Calculated properties

Formula; Symmetry; Case; Theory; Remark; Change in the work of rigid separation from the pure host value, per phosphorus atom [eV]; Ideal cleavage strength (rigid separation, estimated at the opening where the r2SCAN stress peaks) [GPa]; Relative change in cohesive strength vs. the pure crystal (estimated at the r2SCAN peak-stress separation) [%]
TiN; Fm3̄m; (100) cleavage with P replacing N atoms at the fracture plane, 2.79 P per nm² or 1 per 4 primitive cells of the plane, neutral cell, cut between atomic planes 2.12 Å apart, with Ti and N outermost on both sides; r2SCAN+rVV10 on r2SCAN geometries; not checked against measurements; -1.28; 29.1; -14.3